Calculated properties

* Na2CaOF2 (space group P4/mmm), +1% biaxial strain in the (001) plane, other dimensions held: HSE06@PBE calculated smallest direct gap 3.764 eV